Calculated properties

Ba8Sn3GeP8 [P1], -2.4% biaxial strain in the (001) plane
functional: HSEsol
theoretical E_g^dir: 0.779 eV

CdCu2SiS2Se2 [#5], shear strain of +0.75% between the [100] and [010] directions
functional: mTASK
theoretical E_g^dir: 1.851 eV

Bi3Ba6S2 [#139]
functional: HSE06
theoretical electronic band gap: 0.00 eV

InTe [#225], uniaxial strain ∥ [110]: +1%
functional: PBEsol
reflectivity at 589 nm: 54.91 %
refractive index at 589 nm: 4.751
k (589 nm): 3.012
refractive index at 193 nm: 1.202
k (193 nm): 2.220

PdZrSi [#189]
functional: r2SCAN
electronic DOS in a window of about ±0.2 eV centered on the Fermi energy: 0.406 states/eV per atom

ScO2 [Fm-3m]
functional: vdW-DF2
electronic DOS in a window of about ±0.2 eV centered on the Fermi energy: 1.144 states/eV per atom
⟨v_F⟩: 2.493 10⁵ m/s
ΔE relative to C2/m: 270.3 meV per atom

Fe4NbV [#216]
functional: SevenNet-0 (machine-learned potential)
Voigt–Reuss–Hill shear modulus: 59.24 GPa
Young's modulus (Voigt–Reuss–Hill average): 156.9 GPa
elastic tensor component C11: 225.8 GPa
elastic tensor component C12: 110.0 GPa
elastic tensor component C44: 60.15 GPa
polycrystalline Poisson's ratio ν (Hill average): 0.324

CsCl-type LaCd
functional: PBEsol
elastic tensor component C44: 36.65 GPa
polycrystalline Poisson's ratio ν (Hill average): 0.335
v_L (polycrystal): 3.220 km/s
polycrystalline shear wave velocity: 1.605 km/s
Θ_D (elastic): 174.8 K

C40 CrSi2, (0001) plane strained biaxially by +1.5%
functional: HSE06
theoretical electronic band gap: 1.38 eV
lab value: unstrained CrSi2 (P6222): band gap = 0.3 eV (approximate)

CrMn2ZnO6 [#146]
functional: vdW-DF-cx
magnetic moment: 0.40 μB per atom

Ti4MoN5 [#139]
functional: r2SCAN
volume: 9.6 Å^3/atom

Mo2WTaS8 [#8], (100) plane strained biaxially by -3.6%
functional: r2SCAN+D3(BJ)
longest Ta–neighbour distance in the first coordination sphere: 2.417 Å
strain along the (100) plane normal: 1.234 %